| Formula | Case | Functional | Remark | s contribution to the local spin moment in the PAW sphere [electrons] | Spin-up minus spin-down p occupancy of the atom's PAW sphere [electrons] | on-site d spin population (PAW sphere) [electrons] |
|---|---|---|---|---|---|---|
| amorphous InGaZnO4 | In atom (neighbours O at 2.08, 2.12, 2.23, 2.33 and 2.35 Å; nearest metal Ga at 2.83 Å; 3.31 Å from the defect) with the most spin in its sphere at an O vacancy holding one H (charge 0; as H on metal; the missing O was bonded to 1 In, 2 Ga and 1 Zn; nearest metals Ga at 1.8 Å, Zn at 2.1 Å, In at 2.3 Å, Ga at 2.4 Å and In at 3.3 Å) | LAK on r²SCAN geometries | a learned potential made the glass; it may ionize in a larger cell; this form is never the stable one in HSE06 | 0.111 | 0.059 | 0.005 |